DFT results

Sc12NiIn3 (P4/mmm, tetragonal) was studied in DFT (r2SCAN), where its formation energy equals -0.27 eV per atom.

Ca2Cu2Sn3 (Cmcm, orthorhombic) was studied in DFT (r2SCAN), where its permittivity at 633 nm (ε1) equals 7.3 and its permittivity at 633 nm (ε2) equals 22.

SrZrIr2Al (I-4m2, tetragonal) was studied in DFT (r2SCAN), where its quadrupole coupling size (Zr) equals 29.3 MHz, its highest NQR line (Zr) equals 8.79 MHz, its field gradient Vzz (Al) equals 0.74 ×10²¹ V/m², its field gradient's asymmetry (Al) equals 0.00, its quadrupole coupling size (Al) equals 2.61 MHz and its highest NQR line (Al) equals 0.784 MHz.

CaNiGe2 (Cmcm) was studied in DFT (r2SCAN), where its elastic constant (C11) equals 126 GPa, its elastic constant (C12) equals 57.5 GPa, its elastic constant (C13) equals 35.3 GPa, its elastic constant (C22) equals 153 GPa, its elastic constant (C23) equals 81.8 GPa and its elastic constant (C33) equals 155 GPa.

Within DFT (r2SCAN), Mg3Zr2 (R-3m, rhombohedral) is found to have a nearest neighbours (Mg–Mg) of 3.09 Å and a nearest neighbours (Zr–Zr) of 3.09 Å.

Within DFT (r2SCAN), Sc2ZrNbN4 (P2/m, monoclinic) is found to have a mean Bader basin volume (Sc) of 8.7 Å³, a mean Bader basin volume (Zr) of 10.9 Å³, a mean Bader basin volume (Nb) of 11.6 Å³ and a mean Bader basin volume (N) of 12.6 Å³.

Pt9Zn2Sn (P4/mmm) was studied in DFT (r2SCAN), where its bulk modulus equals 230 GPa.

Within r²SCAN+rVV10, Cs2CaPuBr6 (Fm-3m) is found to have a magnetic moment of 0.60 μB per atom.

Within DFT (r2SCAN), ScCoPdGa (F-43m, cubic) is found to have a volume of 14.9 Å³ per atom.

Within DFT (r2SCAN), Sr3YIn4 (P4/mmm, tetragonal) is found to have a field gradient Vzz (Y) of 4.55 ×10²¹ V/m² and a field gradient's asymmetry (Y) of 0.00.

Within DFT (r2SCAN), CoZn6 (Cmmm, orthorhombic) is found to have a shear modulus of 57.2 GPa, a Young's modulus of 144 GPa, a Poisson ratio of 0.26, a density of 7.57 g/cm³, a hydrostatic bulk modulus of 98.2 GPa and a universal anisotropy index of 0.49.

CsCuICl6 (P1, triclinic) was studied in hybrid DFT (HSE06), where its calculated band gap equals 2.60 eV.

Within DFT (r2SCAN), HfTaMn4 (P-6m2, hexagonal) is found to have a formation energy of -0.14 eV per atom.

Within r²SCAN shifted to the HSE06 gap, CaBO2(OH) (P21/c) is found to have an onset of direct absorption at 1 per μm of 7.40 eV, a calculated onset above band gap of 0.56 eV, an onset of direct absorption at 10 per μm of 8.33 eV, a direct absorption at 589 nm of 0.00 per μm and an efficiency of an ideal solar cell 0.5 μm thick by direct absorption of 0.0 %.

YSc2Ni2 (Cmc21) was studied in DFT (r2SCAN), where its nearest neighbours (Sc–Ni) equals 2.50 Å and its nearest neighbours (Y–Ni) equals 2.98 Å.

Within hybrid DFT (HSE06), Sr3Th2NpN6 (C2/m, monoclinic) is found to have a calculated least direct gap of 1.27 eV.

Within r²SCAN+U, KFeF3 (Cmmm) is found to have a bulk over shear modulus of 3.03, a longitudinal sound speed of 5.56 km/s, a transverse sound speed of 2.66 km/s, a mean sound speed of 2.99 km/s, a Debye temperature of 370 K and a minimum lattice thermal conductivity of 1.0 W/(m K).

Tl3Y2ScTe6 (C2/m) was studied in r²SCAN+rVV10, where its calculated least direct gap equals 1.00 eV and its calculated band gap with spin-orbit coupling equals 0.44 eV.

Within DFT (r2SCAN), CuPt4S8 (R-3m, rhombohedral) is found to have a unscreened plasma energy of free electrons of 2.65 eV, a least unscreened plasma energy over polarisations of 1.91 eV, a lowest plasmon of 21.06 eV, a sunlight absorbed by an opaque piece of 60 %, a daylight through a 10 nm film of 33 % and a width of hyperbolic range of 0.00 eV.

Within DFT (r2SCAN), Ti2Pt3Si4 (Cmce, orthorhombic) is found to have a colour CIELAB (L*) of 77, a colour CIELAB (a*) of 1, a colour CIELAB (b*) of 5 and a colour CIELAB (C*) of 5.

CsKSiOS2 (P-1, triclinic) was studied in r²SCAN+rVV10, where its nearest neighbours (Si–O) equals 1.71 Å, its nearest neighbours (Si–S) equals 2.07 Å, its nearest neighbours (K–O) equals 2.65 Å and its nearest neighbours (Cs–O) equals 3.18 Å.

Within DFT (r2SCAN), YNiPdIn (F-43m, cubic) is found to have a wavelength (dip in reflectance) of 400 nm and a reflectance (dip in reflectance) of 20 %.

Within DFT (r2SCAN), Mg5Al (P1, triclinic) is found to have an elastic constant (C11) of 71.1 GPa, an elastic constant (C12) of 27.4 GPa, an elastic constant (C13) of 32.7 GPa, an elastic constant (C22) of 75.9 GPa, an elastic constant (C23) of 29.3 GPa and an elastic constant (C33) of 73.1 GPa.

Within r²SCAN shifted to the HSE06 gap, Li5TcO5 (C2/m) is found to have a calculated onset above band gap of 0.20 eV, an onset of direct absorption at 10 per μm of 2.01 eV, a direct absorption at 589 nm of 8.8 per μm and an efficiency of an ideal solar cell 0.5 μm thick by direct absorption of 18.6 %.

Ca2TeBr2 (P-3m1) was studied in r²SCAN+rVV10, where its mean Bader charge (Ca) equals 1.52 e, its mean Bader charge (Te) equals -1.45 e and its mean Bader charge (Br) equals -0.80 e.

TiPt5P (P4/mmm, tetragonal) was studied in DFT (r2SCAN), where its volume equals 15.2 Å³ per atom.

Within r²SCAN+rVV10, KTlGa2Cl8 (R-3, rhombohedral) is found to have a mean Bader basin volume (K) of 22.3 Å³, a mean Bader basin volume (Tl) of 32.6 Å³, a mean Bader basin volume (Ga) of 10.8 Å³ and a mean Bader basin volume (Cl) of 32.8 Å³.

Fe2NiRh9 (P4/mmm, tetragonal) was studied in DFT (r2SCAN), where its magnetic moment equals 0.00 μB per atom.

CrGeS3 (R-3, rhombohedral) was studied in r²SCAN+rVV10, where its mean spins with what they induce (Cr) equals 3 μB.

BaAgVS4 (P21/m) was studied in r²SCAN+rVV10, where its nearest neighbours (V–S) equals 2.13 Å, its nearest neighbours (Ag–S) equals 2.45 Å and its nearest neighbours (Ba–S) equals 3.15 Å.

LaMnCuP2 (I-4m2, tetragonal) was studied in DFT (r2SCAN), where its bulk modulus equals 90 GPa.

Ba8Mg2In (Immm, orthorhombic) was studied in DFT (r2SCAN), where its nearest neighbours (Ba–Mg) equals 3.74 Å, its nearest neighbours (Ba–Ba) equals 3.80 Å and its nearest neighbours (Ba–In) equals 3.91 Å.